First-principles data

Compound  Case  Method  Remark  Segregation energy from its most stable site in bulk Cu (negative if bound) (mean per solute atom) [eV]
H segregants at the asymmetric 52.2° Σ75 (3 -4 0)/(2 -11 10) grain boundary in fcc Cu  putative ground state, 4.17 solutes/nm²  GGA-PBEsol  not checked against measurements; the solute changed the boundary's structure; may depend on the cell's size  -0.25